According to r2SCAN meta-GGA, Si on the Ga site (SiGa) in gallium aluminum arsenide GaAl$_2$As$_3$ (space group P3m1, trigonal) (25% Si) has a unit-cell parameter a of 4.021 Å, a lattice constant c of 9.753 Å, an average distance from the impurity site to the 4 nearest atoms of 2.402 Å and an atomic volume change ΔΩ/Ω$_0$ of -0.291 %.
According to WC, an alpha-GaLiO$_2$(11-20) slab (8.7 Å film) has a CBM depth below vacuum of 3.3 eV.
At the HSE06 hybrid DFT level, a nanosheet of GeSb$_2$Te$_4$ (space group R3m, rhombohedral) (2 layers) (remark: doubtful: the gap is so narrow that the bands may be crossed or inverted) shows a calculated VBM–CBM gap of 0.1 eV.
At the r²SCAN+rVV10 level, zircon-type HfO$_4$Si shows a calculated VBM–CBM gap of 6.0 eV. Experiment gives HfO4Si (amorphous) a band gap of 6.0 eV.
According to r²SCAN+D4, an In$_3$NP$_2$(11-20) slab (space group P3m1, trigonal) (7.9 Å film) has a CBM depth below vacuum of 4.4 eV.
At the r2SCAN meta-GGA level, BrClMgNa$_4$Te$_2$ (space group I4mm, tetragonal) shows an average high-frequency dielectric constant of 4.132.
At the AM05 level, the (110) surface of CoGe (space group Pm-3m) (6.1 Å film) shows a net spin moment of 0.0 Bohr magnetons per atom.
According to DFT (PBEsol), the (010) facet of Ta-Pt-Al compound TaPtAl$_2$ (space group Pmc2$_1$, orthorhombic) (5.7 Å film) has a mean nearest-neighbour (NN) spacing of 2.596 Å, a separation of the film's two opposite outermost atomic planes of 4.009 Å and a shortest nearest-neighbor distance of 2.538 Å.
According to WC, the (100) facet of Co-Cu compound CoCu$_4$ (space group C2/m, monoclinic) (3.7 Å film) has an electron work function of 4.8 eV.
According to r2SCAN meta-GGA, the Pt-Ni-Cu-Al compound Pt$_2$NiCuAl$_4$ (space group Amm2, orthorhombic) has a near-Fermi-level density of states (DOS, window half-width ≈ 0.4 eV) of 0.274 states/eV per atom.
At the DFT (PBE) level, a neutral interstitial H atom ($\mathrm{H_{i}}$) in cadmium oxide CdO (space group Fm-3m, cubic) (32-atom cell) shows a maximum host-atom displacement Δr$_{max}$ of 0.197 Å.
According to DFT (PBEsol), Ga on the Si site (GaSi) (site 3 of 4) in GeSi$_7$Ti$_8$ (space group C2/m, monoclinic) (1 in 14) has a near-Fermi-level density of states (DOS, window half-width ≈ 0.4 eV) of 0.607 states/eV per atom.
At the DFT (PBE) level, O on the C site (OC) in CNTi$_2$ (space group R-3m, rhombohedral) (25% O) shows a near-Fermi-level density of states (DOS, window half-width ≈ 0.4 eV) of 0.339 states/eV per atom.
At the DFT (PBE) level, the (100) surface of TaP2 (space group C2/m) (3.9 Å film) (remark: doubtful: it includes the strain energy of another functional's geometry) shows a γ$_{surf}$ of 2.2 J/m².
According to RPBE, Bi on the Hf site (BiHf) (site 1 of 2) in hafnium zirconium oxide Hf$_3$ZrO$_8$ (space group I-42m, tetragonal) (1 in 6) has a net magnetic moment of the simulation cell (spin only) of 1 Bohr magnetons and a largest on-site spin moment of 0.128 Bohr magnetons.
At the r²SCAN+rVV10 level, Bi1 Ge1 Sb1 Te4 (space group #160) (remark: doubtful) shows a conduction-band effective mass of 0.24 m_0.
At the HSE06@PBE level, monoclinic CsHO$_4$S shows a calculated maximum bandgap in the neighbourhood of the Fermi energy of 7.185 eV and a calculated occupied-unoccupied gap of 7.185 eV.
According to PW91, GeSeSnTe (space group R3m, rhombohedral) has a calculated VBM–CBM gap of 0.2 eV.
At the r2SCAN meta-GGA level, the neutral Li vacancy (VLi) (next to 1 As, 4 Li and 3 Sb) in AsLi$_6$Sb (space group R-3m, rhombohedral) (32-atom cell, from the pure elements) (remark: doubtful: it includes the strain energy of another functional's geometry) shows a formation energy of 0.9 eV.
At the r2SCAN meta-GGA level, the neutral Ni vacancy (VNi) (next to 2 Fe, 8 Ni and 2 Os) in Os-Fe-Ni compound OsFeNi$_6$ (space group C2/m, monoclinic) (32-atom cell) shows a near-Fermi-level density of states (DOS, window half-width ≈ 0.4 eV) of 0.966 states/eV per atom, a near-E$_F$ spin polarization of -26.74 %, a net magnetic moment of the simulation cell (spin only) of 29.79 Bohr magnetons and a largest on-site spin moment of 3.272 Bohr magnetons.
According to RPBE, As on the Se site (AsSe) in MgSSeZn (space group Pmm2, orthorhombic) (1 in 8) has a net magnetic moment of the simulation cell (spin only) of 1 Bohr magnetons and a largest on-site spin moment of 0.570 Bohr magnetons.
At the WC level, the (11-20) facet of cadmium zinc telluride CdZnTe$_2$ (space group P3m1, trigonal) (4.5 Å film) (remark: doubtful: it includes the strain energy of another functional's geometry) shows a γ$_{surf}$ of 0.2 J/m².
At the DFT (PBE) level, C on the N site (CN) (next to 2 In, 2 Sc and 2 Y) in yttrium scandium indium nitride YSc$_2$InN$_4$ (space group Pmmm, orthorhombic) (1 in 16) (remark: doubtful: it includes the strain energy of another functional's geometry) shows a substitution energy E$_{sub}$ of 3.5 eV.
At the vdW-DF-C09 level, a hcp Ir(0001) slab (space group P6$_3$/mmc, hexagonal) (11.1 Å film) (remark: doubtful: it includes the strain energy of another functional's geometry) shows a γ$_{surf}$ of 3.1 J/m².